Simulation summary

tetragonal Hf0.5Zr0.5O2 (P42/nmc) whose cation sites are 3.12% La and 3.12% Ga and whose O sites are 1.56% vacant for charge compensation, zero pressure, one Hf15Zr15LaGaO63 SQS by HSE06 hybrid DFT (remark: not checked against measurements; the tetragonal cell is distorted, and is tetragonal only on average) -> calculated VBM–CBM gap (counting any defect levels) 5.8 eV
SiO2-covered Si(001) (model #2), O vacancy (charge 0; 3.9 Å into the amorphous SiO2 from the interface; nearest its centre are Si at 1.3 Å, Si at 1.3 Å and O at 2.2 Å) in a stack by PBEsol on HSE06 geometries (remark: atoms' shifts narrowly missed their lab check; one small model of the interface) -> initial-state O 1s binding energy shift due to the defect, for a single atom 3.8 Å from the defect centre -0.02 eV, defect-induced chemical shift of the silicon 2p binding energy (initial state, one atom, lower-valued of 2 environments at 3.8 Å from the defect centre) 0.04 eV, defect-induced Si 2p BE shift without final-state effects (one atom 3.8 Å from the defect center, higher signed value of the 2 site types there) 0.15 eV, average initial-state Si 2p BE shift due to the defect for 3 atoms 4.0 Å from its center 0.04 eV, initial-state O 1s binding energy shift due to the defect, for a single atom 4.3 Å from the defect centre -0.02 eV
non-crystalline SiO2 carrying 4.1 fluorine atoms per nm² of surface, C atom (bonded to H and 2 C; one of 3 alike) of intact adsorbed pyridine, at a coverage of 0.69/nm² by r²SCAN+rVV10 (remark: one small patch, and a learned potential made the glass; the surface is metastable, as it has a lower form) -> carbon–hydrogen bond length 1.08 angstrom, shortest C–C bond length 1.38 angstrom, largest bond length d(C–C) 1.39 angstrom, Δz above the uppermost heavy atom of the adsorbate-free surface 2.5 angstrom
trigonal tellurium, interstitial B atom by DD-RSH-CAM (remark: this charge state isn't settled) -> B–Te nearest-neighbour bond length for charge +3 2.21 angstrom, B–Te nearest-neighbour bond length for charge +1 2.19 angstrom, B–Te nearest-neighbour bond length for charge 0 2.20 angstrom, B–Te nearest-neighbour bond length for charge -1 2.22 angstrom
bare Ta(110), ordered monolayer of the phosphonic acid C8H19O3P (R-PO(OH)2 → RPO3H* + ½ H2, R = octyl), 4.35 molecules per nm², 1 per cell by rev-vdW-DF2 (remark: this kind of calculation missed its lab check; such changes were mostly too negative) -> work function difference (coated minus uncoated) -2.48 eV
bond cleavage in isolated HfCl(OH)⁻ giving HfCl + OH⁻ by ωB97M-V//ωB97X-D3(BJ) (remark: not checked against measurements) -> dissociation energy at 0 K 4.75 eV
a-InGaZnO (In:Ga:Zn = 5:1:3), O atom (bonded to 2 In and 2 Zn at 2.05 to 2.19 Å), non-defective cell, melt-quench realization 1 by r²SCAN with semicore states (remark: such values missed their lab check; a learned potential made the glass; the sign means little, as η is near 1) -> ¹⁷O C_Q 2.44 MHz
bare Si(100), with buckled dimers (p(2×2)), C atom (in CH3S; bonded to 3 H and S) of reacted MeSH (split into CH3S (on Si) and H (on Si)), coverage 0.85 per nm² by r²SCAN+rVV10 (remark: other products may be lower) -> carbon–hydrogen bond length 1.09 angstrom, carbon–sulfur bond length 1.82 angstrom, Δz above the uppermost heavy atom of the adsorbate-free surface 1.5 angstrom
fcc Rh(111) with 8.0 × 10¹⁴ O atoms/cm², randomly deposited and annealed, averaged over 2 configurations, surface cell area 100 Å² by PBEsol + Boltzmann transport (remark: the same calculation in r2SCAN missed its lab check) -> 1 - p (0 for a specular surface) 0.917, surface-scattering contribution to the resistivity–thickness product per surface, thick-film limit 4.79 μΩ cm nm
Si guest atoms at the symmetric (11-22)[1-100] tilt boundary of hcp Ru, sitting substitutionally on Ru positions, solute excess counted as 4.23 solute atoms per nm² by LAK + Landauer transport (remark: the same calculation in r2SCAN missed its lab check on pure metals' clean boundaries; may not be converged) -> solute contribution to the specific grain boundary resistance 0.343 fΩ m², RA product 0.736 fΩ m², electron reflection coefficient R (mean) 55.4 %, ballistic Landauer conductance per unit area 0.7519 ×10¹⁵ S/m²
P42/nmc-phase Hf0.5Zr0.5O2 whose cation sites are 18.8% Sc and whose O sites are 4.69% vacant, the vacancies compensating the dopant, zero pressure, one Hf13Zr13Sc6O61 SQS by DFT (PBEsol) (remark: not checked against measurements; the tetragonal cell is distorted, and is tetragonal only on average; nearer to cubic than to tetragonal) -> min(apc, bpc, cpc) 5.070 angstrom, intermediate pseudocubic lattice parameter 5.072 angstrom, length of the longest pseudocubic cell edge 5.075 angstrom
perovskite polymorph of KNbO3, (001) film at -1% biaxial strain, space group Cm, pseudocubic axes a ≤ b, single domain at 0 K and fixed strain by r²SCAN+rVV10 with PBEsol's Born charges and ε∞ (remark: this method missed its lab check; functionals give different space groups; the cell is polar, so this may be a frozen ferroelectric's response) -> ⟨εs⟩ 88.2, out-of-plane static dielectric constant 20.7, static dielectric tensor component εaa 122, εb(0) 122, static dielectric constant along c 20.7
isolated Cu adatom on Cu(100) carrying one O atom per four surface atoms by r²SCAN+rVV10 (remark: not checked against measurements; the added element's arrangement is assumed) -> Ed (hopping, easiest direction) 0.775 eV
the gas-phase ion-pair formation e⁻ + HNEt2 → NHEt⁺ (rearranged) + C2H5⁻ + e⁻, parent molecule: diethylamine by B2GP-PLYP-D3(BJ)//ωB97X-D3(BJ) (remark: not checked against measurements) -> thermodynamic threshold (T = 0 K) 9.00 eV
a Si dangling bond (backed by two Si and one Ge) near the interface of SiO2 on Si0.5Ge0.5(001) strained to Si, 0.8 Å into the Si0.5Ge0.5 from interface 2, total charge 0, reaction: Si• + H2O → Si-OH + H by LC-ωPBE + transition-state theory with a kT/h prefactor (remark: one path at one site in one model; the bonds that change differ from those named; the released atom ends up bonded, not free; an end point may not be fully relaxed; not checked against measurements) -> log₁₀ of the forward reaction rate (s⁻¹) including zero-point energy at 125 °C 1.8, log₁₀ of the forward reaction rate (s⁻¹) including zero-point energy at 400 °C 6.5, common logarithm of the zero-point-corrected back-reaction rate in s⁻¹ at 125 °C -4.9, common logarithm of the zero-point-corrected back-reaction rate in s⁻¹ at 400 °C 2.6
isolated Al adatom on Al(111) with 0.25 ML of Ta substituted into the surface layer by RPBE (remark: the same calculation in r2SCAN+rVV10 missed its lab check on metal adatoms; the added element's arrangement is assumed) -> energy change on adsorbing an isolated atom on the surface (negative if bound) -2.321 eV
reaction ScCp2Cl* → ScCp2* + Cl* on Al/Sc-terminated Al3Sc(111) by r²SCAN+rVV10//rev-vdW-DF2 (remark: the same calculation in rev-vdW-DF2 missed its lab check) -> reaction barrier measured from the adsorbed reactant 0.25 eV, energy of the activated complex relative to the reactant in the gas phase -1.16 eV
*MoO2 → *MoO + *O on Mo(110) predosed with oxygen to 10.7 atoms nm⁻², slab cell with a surface area of 1.12 nm² by harmonic transition-state theory on RPBE//rev-vdW-DF2 (remark: the layer rearranges into a higher form than its reference, and a lower one may exist; an adsorbed state may be short-lived; the layer has a lower arrangement that the search missed; the barrier may be too high, as the path starts above the reactants' lowest state; the saddle has no imaginary mode on a rigid slab; the barrier may be too low, as DFT didn't follow the whole path) -> log10 of the site-normalized backward rate constant in s⁻¹ at unit coverages, 300 °C -3.1
excess Zn atom in non-crystalline LaAlO3, total charge +2, EF halfway between the band edges, sample mean over cells with the metal at each cell's lowest-energy site by PBEsol on r²SCAN geometries (remark: not checked against measurements; a learned potential made the glass) -> solution energy relative to bulk Zn -0.08 eV, solution energy relative to a free Zn atom -1.66 eV
Ir(CH2CHCH2)3 on the (111) surface of iridium precovered with 3.7 CH3C species per nm², slab cell with a surface area of 1.61 nm² by rev-vdW-DF2 (remark: this method missed its lab check on clean surfaces; it binds differently on the clean surface) -> adsorption energy difference from the bare surface (positive if weaker) 0.61 eV
SiGe (F-43m) with N on 3.12% of the Ge sites (7.3×10²⁰ cm⁻³), ordered alloy, periodic array of neutral dopants, at the undoped r2SCAN lattice, site symmetry 3m, no spin-orbit coupling by TASK on r²SCAN geometries (remark: not checked against measurements) -> shift of the lowest minority-spin VBM-derived level upon doping -0.084 eV, spectral weight of the lowest minority-spin level formed by the splitting of the top of the valence band 60 %, dopant-induced shift ΔE of the second-lowest sublevel of the minority-spin valence-band edge -0.033 eV, spectral weight of the next-to-lowest minority-spin level formed by the splitting of the top of the valence band 28 %
an isolated pair of neutral Mg and Os atoms, lowest electronic state found, relative to the separate atoms by scalar-relativistic CCSD(T) (remark: not checked against measurements; lacks spin-orbit coupling, which matters here; less sure, as one determinant describes the pair poorly) -> interatomic potential at 0.9 Å 170.8 eV
gaseous In(iPr)3, name: triisopropylindium by binary-encounter-Bethe (BEB) theory on Hartree-Fock orbitals with an ωB97M-V threshold (remark: not checked against measurements) -> total ionisation cross section σ_ion for 8 eV electrons 0.0620 Å², total ionisation cross section σ_ion for 10 eV electrons 0.983 Å², total ionisation cross section σ_ion for 12 eV electrons 1.85 Å², total ionisation cross section σ_ion for 15 eV electrons 4.31 Å², total ionisation cross section σ_ion for 20 eV electrons 10.6 Å², total ionisation cross section σ_ion for 30 eV electrons 19.9 Å²
clean (100)-oriented TiN surface, O atom (bonded to C, and to Ti of the surface) of intact adsorbed benzaldehyde, at a coverage of 0.86/nm² by r²SCAN ΔSCF on r²SCAN+rVV10 geometries (remark: not checked against measurements) -> core-level O 1s binding-energy shift (relative to O bonded to C in gaseous benzaldehyde, after adding the adsorbate-free surface's work function) -3.63 eV, initial-state part of the O 1s shift (relative to O bonded to C in gaseous benzaldehyde, after adding the adsorbate-free surface's work function) -0.94 eV, final-state (screening) part of the O 1s shift (relative to O bonded to C in gaseous benzaldehyde, after adding the adsorbate-free surface's work function) -2.69 eV